DFT results

PBEsol gives Ag2InNbO5 [P4mm] (remark: doubtful: it includes the strain energy of another functional's geometry) a ΔEf of -1.20 eV/atom.
SevenNet-l3i5 (machine-learned potential) gives MoFe [#166] (remark: not the ground state) a ΔEf of 0.24 eV/atom.
PBE predicts that BaWGe [#129] has a ΔEf of -0.13 eV/atom.
PBE gives KLiTaNbO₆ [#5] a ΔEf of -2.59 eV/atom.
PBEsol gives Ba₃ReH₇ [#194] a ΔEf of -0.40 eV/atom.
MACE-MPA-0 (machine-learned potential) gives PdNi₂ [#71] a ΔEf of 0.04 eV/atom.
PET-OMAD-S (machine-learned potential) predicts that InGa₅SbAs₅ [#156] has a ΔEf of -0.24 eV/atom.
PET-MAD-S 1.6 (machine-learned potential) gives Hf3NbN4 [C2/m] (C2/m order with 46% unlike pairs) a ΔEf of -1.75 eV/atom.